DFT results

r2SCAN run on W (No. 229), ordered alloy with Nb on 1 of 16 W sites, neutral W15Nb cell of symmetry Pm-3m, in tension along [100], other stresses relaxed finished: elastic strain energy per atom under a tensile strain of 15% = 311.8 meV atom⁻¹, elastic strain energy per atom under a tensile strain of 17.5% = 385.6 meV atom⁻¹, elastic strain energy per atom under a tensile strain of 18.8% = 421.8 meV atom⁻¹, elastic strain energy per atom under a tensile strain of 20% = 457.0 meV atom⁻¹